{"formula": "low-density amorphous InGaZnO4 (4.75 g/cm³)", "case": "O atom (bonded to 2 Ga and 1 Zn at 1.85 to 1.91 Å), defect-free, quenched sample 6", "xc": "r²SCAN", "remark": "such values missed their lab check; a learned potential made the glass", "quadrupole coupling C_Q of ¹⁷O [MHz]": 5.96, "field-gradient asymmetry η": 0.33}